First-principles data

crystal & case & method & remark & initial average ICOHP of the back bonds to nickel and silicon left intact by the modification, for surface silicon that binds 1 of the introduced sulfur atoms [eV] & average ICOHP of intact back bonds to Ni and Si after modification, for surface Si bonded to 1 added S [eV] \\
\hline
(010) surface of NiSi (indexed in Pnma with b as the shortest axis), initially clean, following adsorption of 3.5 sulfur atoms per nm² & lateral cell area of 1.13 nm² & r2SCAN+rVV10 & a rebuilt layer, which a real surface needn't reach; from a provisional projection; the starting surface has a lower form & -2.22 & -2.18 \\